Computed values

one-shot HSE06 on r²SCAN+rVV10 orbitals and geometries gives a Pbcn HfO2 (100) slab in vacuum (6 cation layers) (indexed with a = 4.9 Å, b = 5.7 Å, c = 5.2 Å, coverage of 1 HF per 30 Å² on each surface) (remark: not checked against measurements; sensitive to the arrangement of H; the k-mesh can miss a band edge) a mean ionization potential (IP) of the top and bottom surfaces of 8.97 eV, a mean electron affinity of the two faces of 2.59 eV and a calculated energy gap (counting any surface states) of 6.38 eV.
one-shot HSE06 on r²SCAN+rVV10 orbitals and geometries predicts that a polar o-phase (Pca21) ZrO2 (010) film with 4 layers of metal ions and vacuum on both sides (c as the polar axis, 2 O removed from each side per 27 Å² cell, 2 F added for every O removed) (remark: not checked against measurements; it may have no barrier to the lower form; only metastable; the k-mesh can miss a band edge) has an ionisation energy on the higher-vacuum-level side of 10.40 eV, a depth of the valence band maximum below the lower of the two surface vacuum levels of 8.64 eV, an electron affinity referenced to the higher of the slab's two vacuum levels of 4.87 eV, an electron affinity χ at the face with the lower vacuum level of 3.11 eV and a calculated energy gap (counting any surface states) of 5.53 eV.